Simulation summary

[r²SCAN with HSE06's shift] Si-B-O-N glass (cation ratio Si:B = 87:13, N/(N+O) = 0.31) (remark: a learned potential made the glass): computed Tauc-plot optical bandgap = 5.679 eV, optical constant n at 633 nm = 1.625
[r²SCAN with HSE06's shift] amorphous Hf68Al32 oxynitride with 37% N (remark: a learned potential made the glass): computed Tauc-plot optical bandgap = 3.746 eV, optical constant n at 633 nm = 2.231
[r²SCAN with HSE06's shift] AlTiBaOx glass (Al:Ti:Ba = 68:19:13) (remark: a learned potential made the glass): computed Tauc-plot optical bandgap = 4.655 eV, optical constant n at 633 nm = 1.813
[r²SCAN with HSE06's shift] SiKAlGeOx glass (Si:K:Al:Ge = 40:27:20:13) (remark: a learned potential made the glass): computed Tauc-plot optical bandgap = 5.551 eV, optical constant n at 633 nm = 1.520
[r²SCAN with HSE06's shift] SiBOx glass (Si:B = 82:18) (remark: a learned potential made the glass): computed Tauc-plot optical bandgap = 8.459 eV, optical constant n at 633 nm = 1.467
[r²SCAN with HSE06's shift] TaZrSiOx glass (Ta:Zr:Si = 74:21:5) (remark: a learned potential made the glass): computed Tauc-plot optical bandgap = 4.716 eV, optical constant n at 633 nm = 2.064
[r²SCAN with HSE06's shift] Ge–Se–S glass (48 at.% Ge, 15 at.% Se and 37 at.% S) (remark: a learned potential made the glass; this method failed a lab check: Tauc gap, between like materials): computed Tauc-plot optical bandgap = 0.909 eV
[r²SCAN with HSE06's shift] Ge–As–Te–Se glass (17 at.% Ge, 8 at.% As, 30 at.% Te and 45 at.% Se) (remark: a learned potential made the glass; this method failed a lab check: Tauc gap, between like materials): computed Tauc-plot optical bandgap = 1.111 eV
[r²SCAN with HSE06's shift] aluminum boron oxide glass (B/(Al+B) = 0.46) (remark: a learned potential made the glass): computed Tauc-plot optical bandgap = 6.491 eV, optical constant n at 633 nm = 1.570
[r²SCAN with HSE06's shift] Ge–Sb–Se–S glass (22 at.% Ge, 13 at.% Sb, 21 at.% Se and 44 at.% S) (remark: a learned potential made the glass; this method failed a lab check: Tauc gap, between like materials): computed Tauc-plot optical bandgap = 2.039 eV
[r²SCAN with HSE06's shift] Ge–As–Sb–Te glass (24 at.% Ge, 14 at.% As, 6 at.% Sb and 56 at.% Te) (remark: a learned potential made the glass; this method failed a lab check: Tauc gap, between like materials): computed Tauc-plot optical bandgap = 0.661 eV
[r²SCAN with HSE06's shift] AlHfYScOx glass (Al:Hf:Y:Sc = 47:27:20:6) (remark: a learned potential made the glass): computed Tauc-plot optical bandgap = 5.728 eV, optical constant n at 633 nm = 1.890
[r²SCAN with HSE06's shift] SiAlOx glass (Si:Al = 65:35) (remark: a learned potential made the glass): computed Tauc-plot optical bandgap = 6.469 eV, optical constant n at 633 nm = 1.509
[r²SCAN with HSE06's shift] amorphous Ta56Mg26Hf11Zr7 oxide (remark: a learned potential made the glass): computed Tauc-plot optical bandgap = 4.917 eV, optical constant n at 633 nm = 2.033
[r²SCAN with HSE06's shift] TaZrLaOx glass (Ta:Zr:La = 63:26:11) (remark: a learned potential made the glass): computed Tauc-plot optical bandgap = 4.742 eV, optical constant n at 633 nm = 2.161
[r²SCAN with HSE06's shift] tantalum niobium oxide glass (Ta0.79Nb0.21O2.5) (remark: a learned potential made the glass): computed Tauc-plot optical bandgap = 4.507 eV, optical constant n at 633 nm = 2.110
[r²SCAN with HSE06's shift] amorphous Hf33Al24La23Y20 oxynitride with 35% N (remark: a learned potential made the glass): computed Tauc-plot optical bandgap = 3.544 eV, optical constant n at 633 nm = 2.196
[r²SCAN with HSE06's shift] HfTaOx glass (Hf:Ta = 65:35) (remark: a learned potential made the glass): computed Tauc-plot optical bandgap = 4.797 eV, optical constant n at 633 nm = 2.119
[r²SCAN with HSE06's shift] SiYCaOx glass (Si:Y:Ca = 54:29:17) (remark: a learned potential made the glass): computed Tauc-plot optical bandgap = 6.464 eV, optical constant n at 633 nm = 1.681
[r²SCAN with HSE06's shift] Ge–Sb–Te glass (8 at.% Ge, 28 at.% Sb and 64 at.% Te) (remark: a learned potential made the glass; this method failed a lab check: Tauc gap, between like materials): computed Tauc-plot optical bandgap = 0.677 eV
[r²SCAN with HSE06's shift] SiSrOx glass (Si:Sr = 70:30) (remark: a learned potential made the glass): computed Tauc-plot optical bandgap = 6.181 eV, optical constant n at 633 nm = 1.572
[r²SCAN with HSE06's shift] Ge–Sb–Te glass (10 at.% Ge, 8 at.% Sb and 82 at.% Te) (remark: a learned potential made the glass; this method failed a lab check: Tauc gap, between like materials): computed Tauc-plot optical bandgap = 0.526 eV
[r²SCAN with HSE06's shift] HfSiLaOx glass (Hf:Si:La = 58:24:18) (remark: a learned potential made the glass): computed Tauc-plot optical bandgap = 5.788 eV, optical constant n at 633 nm = 1.947
[r²SCAN with HSE06's shift] Si-Al-Ba-O-N glass (cation ratio Si:Al:Ba = 70:22:8, N/(N+O) = 0.44) (remark: a learned potential made the glass): computed Tauc-plot optical bandgap = 4.954 eV, optical constant n at 633 nm = 1.787